DFT results

Calculations on ordered TiGe₁.₅Si₀.₅ in C222₁ with r2SCAN yield a permittivity at 633 nm (ε1) of 6.3 and a permittivity at 633 nm (ε2) of 22.
Calculations on NiAuO₂ in R-3m with r²SCAN+U yield a permittivity at 633 nm (ε1) of 1.5 and a permittivity at 633 nm (ε2) of 2.1.
Calculations on Mg5In3 in Cmmm with r2SCAN yield a permittivity at 633 nm (ε1) of -35 and a permittivity at 633 nm (ε2) of 24.
Calculations on Hf₃GeN₂ in P6₃/mmc with r2SCAN yield a permittivity at 633 nm (ε1) of -16 and a permittivity at 633 nm (ε2) of 35.
Calculations on CsTa₂S₄ in Pnnm with r²SCAN+rVV10 yield a permittivity at 633 nm (ε1) of 8.6 and a permittivity at 633 nm (ε2) of 0.90.
With r2SCAN, we obtain for YRu₂BC in Cmcm a permittivity at 633 nm (ε1) of 0.71 and a permittivity at 633 nm (ε2) of 23.
Calculations on SrNiAs in P-6m2 with r2SCAN yield a permittivity at 633 nm (ε1) of 2.3 and a permittivity at 633 nm (ε2) of 6.7.
With r2SCAN, we obtain for RhPtGaAl in P4mm a permittivity at 633 nm (ε1) of -4.3 and a permittivity at 633 nm (ε2) of 9.0.
Calculations on ZrVP in Pnma with r2SCAN yield a permittivity at 633 nm (ε1) of 2.1 and a permittivity at 633 nm (ε2) of 22.
With r2SCAN, we obtain for ScNb in P2₁/m a permittivity at 633 nm (ε1) of 0.12 and a permittivity at 633 nm (ε2) of 32.
With r2SCAN, we obtain for MgHfZn₁₇ in R3m a permittivity at 633 nm (ε1) of -1.6 and a permittivity at 633 nm (ε2) of 36.
With r2SCAN, we obtain for NiZnAl₄ in I4₁/amd a permittivity at 633 nm (ε1) of 3.9 and a permittivity at 633 nm (ε2) of 6.6.